## a free-standing (110) film of 2 cation layers cut from tetragonal (P42/nmc) Hf0.5Zr0.5O2, indexed on a 3.6 × 3.6 × 5.2 Å cell, Hf and Zr in alternate planes, with 2 H2O taken up on each face per 26 Å² cell
r2SCAN on r2SCAN+rVV10 geometries results
remark: the same calculation in r2SCAN+rVV10 missed its lab check; the bare film was held to its symmetry
binding energy per adsorbed H2O relative to the pristine film (negative for favorable binding): -2.680 eV

## free-standing (001) slab of polar orthorhombic (Pca21) ZrO2 with 6 cation layers, polar axis c, at +3% biaxial strain, with 1 × (OH⁻ added on the positive face and H⁺ added on the negative face) per 28 Å² cell
r2SCAN on r2SCAN+rVV10 geometries results
remark: not checked against measurements; includes the effect of the field from its faces' net charge; rough, as the bare film leaves this phase
formation energy per pair of surface charges from the clean film and H2O (negative when energetically favoured): -0.457 eV

## unsupported (100) nanosheet comprising 8 cationic layers of t-HfO2 (P42/nmc), indexed on a 3.6 × 3.6 × 5.2 Å cell, with 1 HCl taken up on each face per 37 Å² cell
r2SCAN on r2SCAN+rVV10 geometries results
remark: not checked against measurements; rough, as the bare film leaves this phase
binding energy per adsorbed HCl relative to the pristine film (negative for favorable binding): -1.808 eV